Formula & Space group & Functional & Energy above competing phases [meV/atom] \\
\hline
LaTe2O5Cl & P-1 & r2SCAN+rVV10 & -10 \\
HgAs$_2$ & P-3m1 & r2SCAN+D4 & 24 \\